rVV10 run on MgGeO3 (No. 11), +2.4% biaxial strain in the (001) plane finished: energy difference ΔE with respect to the unstrained lattice = 10.15 meV per atom, avg. in-plane stress (+ = tension) = 5.388 GPa
Tersoff (force field) run on 10H-SiC (P3m1), +0.5% uniaxial strain along [0001] finished: energy difference ΔE with respect to the unstrained lattice = 0.425 meV per atom, longitudinal stress in uniaxial tension (+) or compression (−) = 2.626 GPa
r2SCAN meta-GGA run on Cd2Hg2SeS2Te (No. 6), -1% uniaxial strain along [010] finished: energy difference ΔE with respect to the unstrained lattice = 0.400 meV per atom, longitudinal stress in uniaxial tension (+) or compression (−) = -0.442 GPa
PET-OMat-S (machine-learned potential) run on YFe2Ga2C (No. 123), -3% biaxial strain in the (001) plane finished: energy difference ΔE with respect to the unstrained lattice = 28.76 meV per atom, avg. in-plane stress (+ = tension) = -11.84 GPa
rigid-ion Morse (force field) run on Mg6TiO8 (Fm-3m), +0.75% uniaxial strain along [001] finished: energy difference ΔE with respect to the unstrained lattice = 0.303 meV per atom, longitudinal stress in uniaxial tension (+) or compression (−) = 1.239 GPa
vdW-DF run on tungstenite (WS2) (No. 194), -0.75% biaxial strain in the (0001) plane finished: energy difference ΔE with respect to the unstrained lattice = 1.764 meV per atom, avg. in-plane stress (+ = tension) = -1.922 GPa
GFN1-xTB (tight binding) run on InB3N4 (No. 215), +1% biaxial strain in the (111) plane finished: energy difference ΔE with respect to the unstrained lattice = 2.407 meV per atom, avg. in-plane stress (+ = tension) = 4.713 GPa
r2SCAN+D3(BJ)-ATM run on In5P2As2Sb (No. 8), -0.8% uniaxial strain along [100] finished: energy difference ΔE with respect to the unstrained lattice = 0.526 meV per atom, longitudinal stress in uniaxial tension (+) or compression (−) = -0.747 GPa
Tersoff (force field) run on ZnO (No. 156), +2.4% biaxial strain in the (0001) plane, other dimensions held finished: energy difference ΔE with respect to the unstrained lattice = 13.26 meV per atom, avg. in-plane stress (+ = tension) = 7.157 GPa
r2SCAN meta-GGA run on YScInN3 (P3m1), -1% biaxial strain in the (0001) plane finished: energy difference ΔE with respect to the unstrained lattice = 3.603 meV per atom, avg. in-plane stress (+ = tension) = -4.388 GPa
DFT (PBEsol) run on Sr3Ca3SnS8 (No. 166), -1.5% uniaxial strain along [11-20] finished: energy difference ΔE with respect to the unstrained lattice = 1.266 meV per atom, longitudinal stress in uniaxial tension (+) or compression (−) = -1.062 GPa
r2SCAN meta-GGA run on beta′-MoO3, +6.75% shear strain between [010] and [001] finished: energy difference ΔE with respect to the unstrained lattice = 5.656 meV per atom, shear stress τ = 1.785 GPa